With r2SCAN+rVV10, we obtain for an orthorhombic Ag2 Te3(120) slab [Fdd2] (remark: perhaps lowered by a distortion) a specific surface energy of 0.34 J/m2.
Calculations on a double perovskite NaLa₂TaO₆(111) slab with r2SCAN yield a specific surface energy of 1.07 J/m2.
With r2SCAN, we obtain for the (30-1) surface of Ag2B2Te3Se [C2] a specific surface energy of 0.25 J/m2.
With r2SCAN, we obtain for a rhombohedral Mg3 Mo1 O6(213̄4) slab [R3̄] a specific surface energy of 1.20 J/m2.
Calculations on a bcc SF₆(411) slab [Im3̄m] with r2SCAN+rVV10 (remark: perhaps lowered by a distortion) yield a specific surface energy of 0.05 J/m2.
With r2SCAN, we obtain for the (001) surface of chalcopyrite ZnGeP2 [I-42d] a specific surface energy of 1.00 J/m2.
Calculations on an orthorhombic N1 Zr4(041) slab [Cmce] with r2SCAN+rVV10 yield a specific surface energy of 2.09 J/m2.
With r2SCAN, we obtain for the (101) surface of Ba2CuUO6 [I4/m] (remark: may be polar) a specific surface energy of 1.01 J/m2.
Calculations on a rhombohedral Al1 Ni3 O6(101̄4) slab [R3] with r2SCAN yield a specific surface energy of 1.58 J/m2.
With r2SCAN, we obtain for an orthorhombic Lu2 O6 W1(112) slab [P2₁2₁2₁] a specific surface energy of 1.09 J/m2.
With r2SCAN+rVV10, we obtain for a cubic Hg1 Mg1 Sc2(100) slab [Fm3̄m] a specific surface energy of 1.39 J/m2.
With r2SCAN, we obtain for the (112) surface of UNiAs2 [P4/nmm] a specific surface energy of 1.21 J/m2.
With r2SCAN, we obtain for an orthorhombic Si4 Y3 Zn4(107) slab [Immm] a specific surface energy of 1.12 J/m2.
Calculations on a rhombohedral Ge2 Mn3(011̄5) slab [R3̄m] with r2SCAN yield a specific surface energy of 1.40 J/m2.
With r2SCAN, we obtain for the (10-2) surface of Na2ZnO2 [P21/c] a specific surface energy of 0.70 J/m2.
With r2SCAN, we obtain for the (31-1) surface of Mn2Au5 [C2/m] a specific surface energy of 1.09 J/m2.
With r2SCAN+rVV10, we obtain for the (101) surface of barite (BaSO₄) a specific surface energy of 0.67 J/m2.
With r2SCAN+rVV10, we obtain for a rhombohedral As1 Ga3 O7(112̄0) slab [R3m] a specific surface energy of 1.88 J/m2.
With r2SCAN+rVV10, we obtain for a cubic Ca3 F3 N1(210) slab [Pm3̄m] a specific surface energy of 1.06 J/m2.
With r2SCAN+rVV10, we obtain for a trigonal Ge1 Si1 Te3(101̄2) slab [P3̄1m] a specific surface energy of 0.29 J/m2.
With r2SCAN, we obtain for a rhombohedral Rb1 Tb1 Te2(101̄7) slab [R3̄m] a specific surface energy of 0.33 J/m2.
With r2SCAN+rVV10, we obtain for the (10-11) surface of Pb4Zr3TeO13 [R3m] (remark: may be polar) a specific surface energy of 1.15 J/m2.
With r2SCAN, we obtain for a double perovskite Ca₂InTaO₆(113̄) slab a specific surface energy of 1.39 J/m2.
Calculations on a cubic Mn1 O4 Sc2(210) slab [Fd3̄m] with r2SCAN yield a specific surface energy of 1.64 J/m2.
With r2SCAN, we obtain for a trigonal Be1 Ca1 O2(112̄1) slab [P3₁21] a specific surface energy of 1.43 J/m2.
With r2SCAN, we obtain for a rhombohedral Ge2 Mn1 Se4(0001) slab [R3̄m] a specific surface energy of 0.05 J/m2.
With r2SCAN+rVV10, we obtain for the (331) surface of zinc-blende GaBi [F-43m] a specific surface energy of 0.63 J/m2.
With r2SCAN+rVV10, we obtain for a tetragonal Cu2 K1 Sr1 Te4(116) slab [I4mm] a specific surface energy of 0.46 J/m2.
With r2SCAN+rVV10, we obtain for an orthorhombic In1 S3 Y1(010) slab [Cmc2₁] a specific surface energy of 0.14 J/m2.
With PBEsol, we obtain for an orthorhombic SrCeO₃(100) slab a specific surface energy of 0.90 J/m2.
With r2SCAN, we obtain for the (100) surface of K2PtAs2 [Cmcm] (remark: perhaps lowered by a distortion) a specific surface energy of 0.33 J/m2.
Calculations on a hexagonal Nb1 Si3 Th1(0001) slab [P6₃/mmc] with r2SCAN yield a specific surface energy of 1.62 J/m2.